{"compound": "fcc Cu", "method": "PBE", "bulk modulus [GPa]": 139, "experiment": "bulk modulus 140 GPa (fcc)"}
{"compound": "zirconium ruthenium nitride (ZrRuN2)", "space_group": "P-3m1", "method": "PBE", "volume [Å³/atom]": 11.2}
{"compound": "Sn2NF4Cl", "space_group": "Pmmm", "method": "PBE", "density of states within about 0.2 eV of the Fermi level [states/eV per atom]": 0.733}
{"compound": "W4Se7Te", "space_group": "P3m1", "method": "GFN1-xTB (tight binding)", "electron effective mass [m_e]": 0.57}
{"compound": "WC-type TaN", "method": "WC", "density of states within about 0.2 eV of the Fermi level [states/eV per atom]": 0.035}
{"compound": "nickel antimonide (Ni3Sb)", "space_group": "Pm-3m", "method": "rSCAN", "density of states within about 0.2 eV of the Fermi level [states/eV per atom]": 0.883, "mean Fermi velocity [10⁵ m/s]": 2.686}
{"compound": "InGaPAs", "space_group": "P3m1", "system": "+1% (11-20) biaxial strain", "method": "PBEsol", "energy relative to the unstrained cell [meV/atom]": 1.974, "mean in-plane stress, positive in tension [GPa]": 1.368}
{"compound": "β-GaSe", "space_group": "P6_3/mmc", "system": "+1.6% (0001) biaxial strain", "method": "PET-OMat-S+D3(BJ) (machine-learned potential)", "energy relative to the unstrained cell [meV/atom]": 4.229, "mean in-plane stress, positive in tension [GPa]": 1.670}